formula; space group; case; functional; remark; result
(101)-oriented orthorhombic SrZn surface; Pnma; -; RPBE; on (101), next to Sr and Zn; "dissociation barrier of adsorbed N2 (RPBE) 1.15 eV; activation barrier E_a for dissociating gaseous N2 on the surface, calculated with the RPBE functional 1.04 eV; DFT-RPBE energy of side-by-side N2 dissociation products -0.78 eV; E_TS for N2 dissociation in RPBE 1.043 eV"
rhombohedral Pt3Se4; R-3m; -; r²SCAN+D4; -; net magnetization 0.0 μ_B/atom
monoclinic Al2Si2O7; C2/c; interstitial Cu; r²SCAN, against HSE06's band edges; -; "E_C − E_D 1.88 eV; acceptor CTL w.r.t. VBM 5.31 eV; depth of the defect's deepest level from the nearer band edge 1.88 eV"
rhombohedral Li3AgSn; R3m; neutral Sn vacancy, Sn-rich regime; r²SCAN+rVV10; -; formation enthalpy 2.2 eV
zinc-blende cadmium(II) telluride; F-43m; -; the study of doping limits (r²SCAN+rVV10, against HSE06's band edges); -; "upper limit of the Fermi level under n-type doping, measured down from the CBM -0.28 eV; p-type dopability limit above the valence band edge -0.25 eV; larger of the doping-limit offsets E_C − E_lim(n) and E_lim(p) − E_V -0.25 eV"
Sr2GaRuO6; C2/m; (021) surface; r2SCAN; -; surface energy 1.3 J m-2
Chevrel-phase Mo3Te4; -; -; r²SCAN+rVV10; -; formation energy from the elements -0.3 eV/atom
trigonal ZrSn2O6; P-31m; -; r2SCAN; -; "ρ 6.41 g cm⁻³; decomposition energy (negative if stable) 99 meV per atom; E_coh per atom 5.64 eV/atom"
cubic LaY31Ag32; Im-3m; temperature: 1200; PET-MAD, by classical dynamics at 300 K; -; coefficient of linear thermal expansion (CLTE) at room temperature from MD simulations using a universal machine-learning potential 14.4 ×10⁻⁶ K⁻¹
MgCd2Se3; Cmc21; -; r2SCAN; -; "E_b (hydrogenic donor) 31.7 meV; donor Bohr radius 26.5 Å; static dielectric constant for point-charge screening 8.6"
orthorhombic CaLaGa3O7; Cmm2; -; r²SCAN+U ΔSCF, scaled to measurement; -; predicted lowest Ce³⁺ 4f → 5d excitation energy 3.47 eV
(111)-oriented orthorhombic LaGeSb surface; Cmcm; -; r2SCAN; -; work function φ 3.8 eV
(11-2)-oriented monoclinic GaAlO3 surface; -; -; r²SCAN+rVV10; -; surface energy 1.4 J m-2
(110)-oriented rock-salt lead(II) selenide surface; -; -; RPBE; on (110), C next to Se, O to Pb; "activation barrier E_a for dissociating gaseous CO2 on the surface, calculated with the RPBE functional 2.327 eV; DFT-RPBE energy of side-by-side CO2 dissociation products 1.88 eV; E_TS for CO2 dissociation in RPBE 2.33 eV"
(010)-oriented orthorhombic Mg2Co5B4 surface; Fmmm; -; r2SCAN; -; work function φ 3.8 eV
(001)-oriented orthorhombic Sc2PtSi surface; Amm2; -; r2SCAN; on the first side of (001), with the saddle 0.56 eV below the gas; dissociative adsorption barrier of gas-phase H2S (r2SCAN) 0.00 eV
triclinic MnTe7Se8O32; P1; -; r2SCAN; the magnetic order is undecided; "largest local moment 2.39 μ_B; magnetization 0.05 T; energy change from FM to the most stable non-FM ordering 0.0 meV per magnetic atom"
orthorhombic HfSe5; Cmcm; neutral Hf vacancy; r²SCAN+rVV10; -; total magnetic moment change ΔM upon vacancy formation 0.38 μ_B
orthorhombic Ba7SrCa8La8Bi8O48; F222; -; r²SCANh; -; calculated bandgap energy 3.8 eV
trigonal Al15RhW8O48; P312; -; HSE06; -; formation energy from the elements -2.6 eV/atom
Li2IrO3; P-1; (1-10) surface; RPBE; -; CO adsorption energy (RPBE) -2.264 eV
Bi15AlZr16O56; R-3m; -; r2SCAN; -; calculated bandgap energy 3.2 eV
V5Mn6Ga; Immm; (123) surface; r2SCAN; -; work function φ 4.5 eV
monoclinic CuNiO2; C2/m; -; r²SCAN+U; -; "shear modulus G 70 GPa; Young's modulus (Y) 185 GPa"
monoclinic Au2InGa; P21/m; neutral Ga vacancy, Ga-rich regime; r²SCAN+rVV10; -; formation enthalpy 0.8 eV
Y5AuSe4; I4/m; -; HSE06; -; calculated bandgap energy 0.0 eV
orthorhombic HfVW; Imma; -; r2SCAN; -; "shear modulus G 55 GPa; Young's modulus (Y) 150 GPa"
orthorhombic La2CoO4; Cmce; interstitial He; r2SCAN; -; "interstitial helium binding energy -1.01 eV; change in cell volume induced by one extra helium atom 4.5 Å^3; change in total magnetization of the cell upon insertion of one He atom 0.00 μ_B"
(112)-oriented orthorhombic Mg3CuGa3 surface; Imm2; -; r2SCAN; on the MgCuGa side of (112), next to Cu; "dissociative adsorption barrier of gas-phase H2 (r2SCAN) 0.532 eV; r2SCAN transition-state energy for H2 dissociation 0.53 eV"
monoclinic Be2Sn2AsP3; C2; Si substituting for P; the study of a defect (r²SCAN, along one configuration coordinate); -; "defect electron-phonon coupling strength (Huang-Rhys S) 2.5; acceptor-related photoluminescence bandwidth (room temperature) 0.22 eV"
rhombohedral Ba2SrTeO6; R-3; -; HSE06; -; calculated E_g (direct) 5.45 eV
rhombohedral Ba4PtTi3O12; R-3m; -; PBEsol; -; bulk modulus K 137 GPa